Formula & Symmetry & System & Functional & Remark & E_form [eV atom⁻¹] \\
\hline
SrAg2GaSn & Imm2, No. 44 & - & BLYP & doubtful: it includes the strain energy of another functional's geometry & -0.30 \\
Sr2IrCdIn & Cm, No. 8 & - & GGA-PBEsol & - & -0.29 \\
Hf7CrZn4N4 & Cm, No. 8 & - & MACE-MPA-0 (machine-learned potential) & - & -0.89 \\
InTaOBr4 & C2, No. 5 & two-dimensional structure, 1 layer & rVV10 & - & -1.46 \\
Na3Pb2Cl8 & P-1, No. 2 & - & r²SCAN & - & -1.54 \\
ScPtCu & I4mm, No. 107 & - & r²SCAN & - & -0.78 \\
IrRh6Co7 & P3m1 & - & OFR2 & doubtful: it includes the strain energy of another functional's geometry & 0.07 \\
WVO4 & I41md, No. 109 & - & AM05 & doubtful: it includes the strain energy of another functional's geometry & -2.14 \\
ordered Zr0.5Ti0.5AsTe & Imm2, No. 44 & - & SevenNet-l3i5 (machine-learned potential) & - & -0.81 \\
Co2Ga2Ge & P-3m1, No. 164 & - & GGA-PBEsol & - & -0.32 \\
ordered Zr0.5Ti0.5Zn2Al5 & P-1, No. 2 & - & PET-OMAD-S (machine-learned potential) & doubtful & -0.18 \\
Al2Ti2GeO9 & C2/m & - & TM & doubtful: it includes the strain energy of another functional's geometry & -2.63 \\
LaHfAs2 & R-3m, No. 166 & - & optB86b-vdW & doubtful: it includes the strain energy of another functional's geometry & -1.30 \\
ScBiS2 & C2/c, No. 15 & - & LDA & doubtful: it includes the strain energy of another functional's geometry & -1.36 \\
HfPdSi & P21/m, No. 11 & - & mBEEF & doubtful: it includes the strain energy of another functional's geometry & -0.98 \\
ullmannite-type IrSbSe & P213, No. 198 & - & r²SCAN & - & -0.56 \\
ordered In0.8Al0.2P & I-4m2, No. 119 & - & GGA-PBEsol & - & -0.27 \\
TiTaNi2AlSi3 & Pmm2, No. 25 & - & MACE-MPA-0 (machine-learned potential) & - & -0.41 \\
Sc4P3S & Cmmm, No. 65 & - & r²SCAN & - & -1.88 \\
ScZn2 & P63/mmc, No. 194 & - & PET-OMAD-S (machine-learned potential) & - & -0.38 \\
BaTiNiAs2 & I-4m2, No. 119 & - & GGA-PBEsol & - & -0.94 \\
ordered Ge2.5Si1.5C & Imm2, No. 44 & - & LDA & - & 0.39 \\
Al3BN2P2 & P3m1, No. 156 & - & GGA-PBEsol & - & -0.69 \\
IrRuPt8Ni2Si8 & Pm, No. 6 & - & GGA-PBEsol & - & -0.62 \\